Calculated properties

Task: estimate the r2SCAN result for rhombohedral Ta2Nb2V7Ge (#166).
Answer: modulus of rigidity 65 GPa and Young's modulus of elasticity 176 GPa

Q: What does AMSET (on r2SCAN's bands) give for chalcopyrite CuAlS2 (wavelength: 355, thickness: 2000, diameter: 80, bias: 5, gap: HSE06, bands: semilocal)?
A: The μn (photodiode) is 259.9 cm² V⁻¹ s⁻¹ and the mobility μp of holes in the photodiode material is 32.7 cm² V⁻¹ s⁻¹.

Q: What does HSE06 give for orthorhombic LaZnAlP2O (#31)?
A: The calculated band gap is 2.20 eV.

Task: estimate the r2SCAN result for cubic HgTe (#216).
Answer: ρ 7.69 g cm⁻³, energy relative to the most stable decomposition products -197 meV/atom, cohesive energy Ec 1.56 eV atom⁻¹ and electronic DOS g(EF) 0.01 per eV per atom
Experimentally, HgTe (F-43m) has a density of 8.17 g/cm³ and a cohesive energy of 1.65 eV per atom.

Q: What does Boltzmann equation in PET-MAD, on a structure that the potential relaxed and DFT didn't give for hexagonal AlTe (#194) (temperature: 300, grain: 50)?
A: The average lattice thermal conductivity at 300 K for a grain size of 50 nm (BTE, machine-learning potential) is 5.48 W/m·K.

Q: What does r2SCAN, Reuss's bound at 300 K give for monoclinic B21O24N5 (#5)?
A: The r2SCAN Reuss-averaged bulk modulus at 300 K is 1.2 GPa.

Task: estimate the G0W0 from r2SCAN (with r2SCAN's spin-orbit coupling added) result for InGa2N3 (Cmc21).
Answer: minimum vertical band gap from one-shot GW with spin-orbit coupling 2.27 eV and calculated difference between the direct and fundamental band gaps (G0W0+SOC) 0.00 eV

Task: estimate the r2SCAN+D4 result for Ta3NbTe8 (P-3m1).
Answer: heat of formation -0.43 eV atom⁻¹